compound & system & functional & remark & result \\
\hline
clean (111) surface of iridium & gain peak (mostly the umbrella of CH3 bonded to Pt) in the infrared difference spectrum (after less before, reacting groups only, field normal to the surface, 20 cm-1 line width) of the step Pt(MeCp)Me3 → C9H15Pt* + H* (Pt(MeCp)Me3 dissociates at a C-H bond of the ring's methyl), 1.0 nm² cell & r²SCAN+rVV10 & such values missed their lab check in r2SCAN+rVV10; the product may have lower forms & vibrational frequency in the harmonic approximation 1272 cm^-1 \\
Mo(110) with 0.5 ML O in threefold hollows, (2×1) & band of the antisymmetric Mo-O stretch of O bonded to three Mo and Si (the higher in wavenumber of 2 such; one mode per cell) at the reacting site after the step SiMe3(NMe2) → SiMe3* + NMe2*, 1.1 nm² cell & r²SCAN+rVV10 & such values missed their lab check in r2SCAN+rVV10; the product may have lower forms & vibrational frequency in the harmonic approximation 443 cm^-1; harmonic vibrational frequency upon H-to-D isotopic substitution 429 cm^-1 \\
pristine Si(001)(2×1) & band of the rock of GeH2 bonded to Ge (mixed with the wag of H bonded to Ge and Si; rock of GeH2 bonded to two Ge; one mode per cell) at the reacting site after the step Ge2H6(g) → Ge2H5* + H* (at the two atoms of one dimer (bare Si and bare Ge)), 2.4 nm² cell & PBEsol & the product may have lower forms & vibrational frequency in the harmonic approximation 413 cm^-1 \\
(101) surface of α-cristobalite SiO$_{2}$ with 4.9 Q³ silanols/nm² & band of the Si-O stretch of OH bonded to Si (mixed with the bend of OH bonded to Si; motion of the slab's own bonds; the lower in wavenumber of 2 such; one mode per cell) at the reacting site after the step O-MoCl4* + N2H4 → O-MoCl3(NHNH2)* + HCl (earlier: MoCl5 binds at O-H and loses Cl as HCl), 1.6 nm² cell & rev-vdW-DF2 & such values missed their lab check in r2SCAN+rVV10; the product may have lower forms & vibrational frequency in the harmonic approximation 905 cm^-1 \\